DFT results

| crystal | symmetry | case | theory | ionization energy [eV] | observed |
|---|---|---|---|---|---|
| SiS2 | P42/nmc | sheet, 4 layers | RPBE+D3 | 5.54 | - |
| Ga2Al2P3As | Cm | (010) surface, 9.8 Å film | PBE | 5.51 | - |
| wurtzite zinc sulfide | - | (11-20) surface, 5.8 Å film | PBEsol | 6.31 | ZnS (phase not stated): ionisation energy = 7.5 eV |
| K5Ba2Sb3 | I4/mmm | (100) surface, 11.6 Å film | HSEsol | 2.66 | - |